{"compound": "electron-impact fragmentation of W(PF3)3 gas into the positive ion W(PF3)2⁺ and the negative ion PF3⁻", "method": "ωB97M-V//ωB97X-D3(BJ)", "remark": "not checked against measurements; a ground state's spin is unsure", "minimum energy thermochemically required for the reaction at 0 K [eV]": 10.10}
{"compound": "non-resonant production of the fragment ion pair Sn⁺ + SH⁻ by electron impact on gaseous Sn(SH)", "method": "PBE0-D3(BJ)//ωB97X-D3(BJ)", "remark": "not checked against measurements", "minimum energy thermochemically required for the reaction at 0 K [eV]": 7.98}